Simulation summary

According to TASK, MgCdZn$_2$Se$_2$S$_2$ (space group Cm, monoclinic) has a mean electron mass of 0.22 m_e. At the rVV10 level, C$_{24}$H$_{16}$F$_4$I$_2$N$_2$ (space group P$\bar{1}$, triclinic) (+2.4% strain along the [010] axis, no transverse cell relaxation) (remark: doubtful) shows a mean electron mass of 6.31 m_e. According to r²SCAN+D4, C6Al2Cl10N2S4 (space group P-1) (remark: doubtful) has a mean electron mass of 2.15 m_e. At the DFT (r2SCAN) level, Mg2Hg2ZnS5 (space group R3m) shows a mean electron mass of 0.16 m_e. At the SCAN level, Li$_2$PbNb$_2$O$_7$ (space group I4/mmm, tetragonal) shows a mean electron mass of 0.46 m_e. At the HSEsol level, Cs3ReO4 (space group Imm2) (remark: doubtful) shows a mean electron mass of 1.56 m_e. According to DFT-PBEsol, In$_6$WO$_{12}$ (space group R$\bar{3}$, rhombohedral) has a mean electron mass of 0.24 m_e. At the hybrid DFT (HSE06) level, ZnAlNO (space group Pmc2$_1$, orthorhombic) shows a mean electron mass of 0.28 m_e. According to hybrid DFT (HSE06), thortveitite-type scandium disilicate (pressure: 5 GPa) has a mean electron mass of 1.73 m_e. According to LAK, Sn$_2$MgO$_3$ (space group Pmn2$_1$, orthorhombic) has a mean electron mass of 0.45 m_e. At the DFT (r2SCAN) level, Sc2Se3 (space group R-3) shows a mean electron mass of 1.09 m_e. According to DFT-PBEsol, Rb$_2$TeBr$_2$Cl$_2$I$_2$ (space group C2/m, monoclinic) (-4.5% strain along the [010] axis, no transverse cell relaxation) (remark: doubtful) has a mean electron mass of 0.37 m_e. According to DFT-PBEsol, SrCd$_2$Cl$_6$ (space group C2/m, monoclinic) has a mean electron mass of 0.43 m_e. According to DFT (r2SCAN), AgCdSbS$_4$ (space group P1, triclinic) has a mean electron mass of 0.40 m_e. According to SCAN+rVV10, AgAlSiTe$_4$ (space group I$\bar{4}$, tetragonal) (+1.6% strain applied along the [001] axis) has a mean electron mass of 0.46 m_e. According to WC, alane (space group R$\bar{3}$c, rhombohedral) (pressure: 10 GPa) has a mean electron mass of 0.33 m_e. At the DFT (r2SCAN) level, Ba$_2$PbMoO$_6$ (space group C2/m, monoclinic) (remark: doubtful) shows a mean electron mass of 0.62 m_e. According to DFT (r2SCAN), ordered BaCl$_{1.5}$Br$_{0.5}$ (space group P$\bar{3}$m1, trigonal) has a mean electron mass of 0.46 m_e. At the GLLB-SC level, chlorogermane (space group Cmc2$_1$, orthorhombic) (pressure: 2 GPa) shows a mean electron mass of 0.58 m_e. According to GFN1-xTB (tight binding), ordered Sn$_{0.5}$Si$_{2.5}$N$_4$ (space group Pm, monoclinic) (+4.5% shear deformation between [010] and [001]) (remark: doubtful) has a mean electron mass of 1.19 m_e. According to TASK, GeHfO$_3$ (space group Pm$\bar{3}$m, cubic) (pressure: 3 GPa) has a mean electron mass of 0.32 m_e. At the rVV10 level, C$_4$H$_9$NO$_4$Se (space group Pc, monoclinic) (pressure: 2 GPa) shows a mean electron mass of 1.94 m_e. According to hybrid DFT (HSE06), HfTeSe$_4$ (space group P2/m, monoclinic) has a mean electron mass of 0.19 m_e. According to DFT (r2SCAN), B$_2$SbAs (space group Cm, monoclinic) (+3% strain applied along the [100] axis) has a mean electron mass of 0.29 m_e. According to rVV10, C$_2$N$_2$Te$_3$ (space group Pnma, orthorhombic) has a mean electron mass of 0.64 m_e. According to DFT-PBEsol, BeCdHgS$_3$ (space group P3m1, trigonal) has a mean electron mass of 0.13 m_e. At the TASK level, GaAl$_4$AsSb$_4$ (space group Imm2, orthorhombic) (pressure: 3 GPa) (remark: doubtful) shows a mean electron mass of 0.22 m_e. According to DFT (r2SCAN), Mg2BeCd3Te6 (space group P3m1) (-1% biaxial strain in the (0001) plane) has a mean electron mass of 0.15 m_e. At the HLE17 level, InAlSe3 (space group Cmc21) shows a mean electron mass of 0.26 m_e. At the DFT (r2SCAN) level, bismuth tungstate (space group C2/m, monoclinic) shows a mean electron mass of 2.67 m_e. According to HSE06+D3, Si2H4O2SSe (space group Pc) (at 3 GPa) (remark: doubtful: the k-points may have missed a band edge, or a crossing of bands) has a mean electron mass of 1.00 m_e. At the hybrid DFT (HSE06) level, Cs$_4$Na$_2$SbP (space group P$\bar{6}$m2, hexagonal) shows a mean electron mass of 0.19 m_e.